Computed values

hybrid DFT (HSE06) predicts that MnBeTe2 in I-42d (remark: doubtful: it includes the strain energy of another functional's geometry) has a formation energy of -0.58 eV/atom.
DFT (PBEsol) predicts that Ni3Pd2CoGeSi5 in Pmm2 has a formation energy of -0.49 eV/atom.
DFT (r2SCAN) gives Al2Ga4InP7 in R3m a formation energy of -0.54 eV/atom.
RPA@r2SCAN gives Ca2Si3O8 in C2/m a formation energy of -3.11 eV/atom.
DFT (PBEsol) predicts that Na3LiS4 in Amm2 has a formation energy of -0.78 eV/atom.
DFT (r2SCAN) predicts that Zr2NbN in Immm has a formation energy of -0.90 eV/atom.
DFT-LDA gives GaMnSc in P4/nmm a formation energy of -0.31 eV/atom.
PET-OMAD-S (machine-learned potential) predicts that Ba4SiGe3N8 in P-4 has a formation energy of -0.74 eV/atom.
LAK predicts that SnPtRhSc in I-4m2 (remark: doubtful: it includes the strain energy of another functional's geometry) has a formation energy of -0.86 eV/atom.
rev-vdW-DF2 predicts that In2Bi2Sb2S9 in C2/m has a formation energy of -0.49 eV/atom.
hybrid DFT (HSE06) predicts that RuMnP in P-62m (remark: not the ground state) has a formation energy of -0.75 eV/atom.
hybrid DFT (HSE06) predicts that Cd4S2SeTe in P-4m2 (remark: doubtful: it includes the strain energy of another functional's geometry) has a formation energy of -0.68 eV/atom.